DFT results

At the DFT-r2SCAN level, ZrHf2S6 [C2/m] shows a density of 4.99 g/cm³, an energy above competing phases of 0 meV/atom and a cohesive energy of 5.82 eV/atom.
According to DFT-r2SCAN, Nb2Cu3Li3S8 [I2_13] has a density of 2.86 g/cm³, an energy above competing phases of 27 meV/atom and a cohesive energy of 4.31 eV/atom.
At the r2SCAN+rVV10 level, Cs2TeCl [C2/m] shows a density of 3.80 g/cm³, an energy above competing phases of 94 meV/atom and a cohesive energy of 2.97 eV/atom.
At the DFT-r2SCAN level, AuAsTe [Pca2_1] shows a density of 8.13 g/cm³, an energy above competing phases of 25 meV/atom and a cohesive energy of 2.90 eV/atom.
At the BEEF-vdW level, GaInTeO6 [P312] shows a density of 6.28 g/cm³.
According to DFT-r2SCAN, TiPN3 [P2_1] has a density of 3.01 g/cm³ and a cohesive energy of 5.40 eV/atom.
At the DFT-r2SCAN level, Hf5Ni5Al3Sb2 [C2] shows a density of 9.41 g/cm³, an energy above competing phases of 52 meV/atom, a cohesive energy of 5.38 eV/atom and a states at Fermi level of 0.85 per eV per atom.
At the DFT-PBEsol level, Al3Pt2IrTh3 [P-62m] shows a density of 12.17 g/cm³ and a states at Fermi level of 0.70 per eV per atom.